First-principles data

Formula	Symmetry	Case	Method	Remark	Result
CoIn3	P42/mnm	+1.6% biaxial strain in the (100) plane	DFT (r2SCAN)	-	D(E) averaged from about 0.4 eV below to about 0.4 eV above E_F 0.437 states/eV per atom; energy relative to the unstrained structure 4.649 meV per atom; mean in-plane normal stress in the tension-positive convention 2.157 GPa
Pu2C3-type diyttrium tricarbide	-	-	mBEEF	-	D(E) averaged from about 0.4 eV below to about 0.4 eV above E_F 0.337 states/eV per atom
Sn9Si2C	No. 156	-	DFT (PBEsol)	-	D(E) averaged from about 0.4 eV below to about 0.4 eV above E_F 0.224 states/eV per atom
lutetium polonide	No. 166	-	DFT (LDA)	-	D(E) averaged from about 0.4 eV below to about 0.4 eV above E_F 0.624 states/eV per atom
TiMo3Se6Te2	No. 44	+0.75% (010) biaxial strain	rev-vdW-DF2	-	D(E) averaged from about 0.4 eV below to about 0.4 eV above E_F 0.465 states/eV per atom; energy relative to the unstrained structure 1.024 meV per atom; mean in-plane normal stress in the tension-positive convention 1.186 GPa
Mn6S4SeTe	No. 8	under uniaxial strain of +1.5% in the [001] direction	DFT (PBEsol)	not the ground state	D(E) averaged from about 0.4 eV below to about 0.4 eV above E_F 0.620 states/eV per atom; DOS spin polarization near E_F -22.22 %; largest atomic spin magnetic moment 4.197 μB; energy relative to the unstrained structure 0.569 meV per atom; tension-positive uniaxial stress 0.589 GPa
Hf3PtS4Te4	No. 10	+1% (100) biaxial strain	rev-vdW-DF2	-	D(E) averaged from about 0.4 eV below to about 0.4 eV above E_F 0.324 states/eV per atom; energy relative to the unstrained structure 1.581 meV per atom; mean in-plane normal stress in the tension-positive convention 1.002 GPa
Sr2HfBiO6	P21/c	-	BLYP	-	D(E) averaged from about 0.4 eV below to about 0.4 eV above E_F 0.216 states/eV per atom
Cu4NiSi2S7	No. 5	P = 6 GPa	DFT (PBEsol)	-	D(E) averaged from about 0.4 eV below to about 0.4 eV above E_F 0.441 states/eV per atom; DOS spin polarization near E_F -11.15 %; largest atomic spin magnetic moment 0.488 μB
Fe3RhNi8 intermetallic	No. 12	-	DFT (PBEsol)	-	D(E) averaged from about 0.4 eV below to about 0.4 eV above E_F 0.907 states/eV per atom; DOS spin polarization near E_F -46.57 %; largest atomic spin magnetic moment 2.854 μB
Mg2Ga	P-62c	at 2 GPa	DFT (PBEsol)	-	D(E) averaged from about 0.4 eV below to about 0.4 eV above E_F 0.341 states/eV per atom
Sr4WSnO8	P4/mmm	+3% uniaxial strain along [100]	EV93	-	D(E) averaged from about 0.4 eV below to about 0.4 eV above E_F 0.217 states/eV per atom